r²SCAN+rVV10 gives trigonal Sm2O2S (0001) covered by orthorhombic Ca3VN3 (010) a work of separation of 1.23 J/m², a shortest distance across of 2.18 Å and an interface dipole of -1.15 eV.
r²SCAN+rVV10 with HSE06 band edges predicts that orthorhombic Sr2Sn (001)/TiO2 (100) [P42/mnm] has a valence offset (film less substrate) of 3.09 eV and a conduction offset (film less substrate) of 0.241 eV.
r²SCAN+rVV10 with HSE06 band edges gives cubic BaZrO3 (110)/orthorhombic LaLuO3 (001) a valence offset (film less substrate) of -0.333 eV and a conduction offset (film less substrate) of -2.21 eV.
r²SCAN+rVV10 predicts that InSe (0001) [P-6m2] covered by cubic V (110), lattice match 2 (remark: this method failed a lab check: work of separation) has a work of separation of 2.08 J/m².
r²SCAN+rVV10 predicts that Fm-3m Ag(111) on C2/m TaAs2(100), fit 3 has a work of separation of 1.87 J/m², a shortest distance across of 2.55 Å and a contact potential of -0.487 eV.
r²SCAN+rVV10 with HSE06 band edges predicts that rhombohedral KBiS2 (10-11)/tetragonal SnO2 (100) has a valence offset (film less substrate) of 2.45 eV and a conduction offset (film less substrate) of 1.29 eV.
r²SCAN predicts that CoZn3 (P63/mmc) has a bulk modulus of 118 GPa.
r²SCAN+rVV10 predicts that the 2D heterostructure ScOBr/ZrSSe has a binding energy of 10.7 meV/Å², a spacing of 3.50 Å and an interface dipole of -0.0753 eV.